Q: What does GGA-PBEsol give for CuTaS3 (space group Pnma) (+2.4% biaxial strain in the (001) plane, other dimensions held)?
A: The CBM effective mass is 1.08 m0.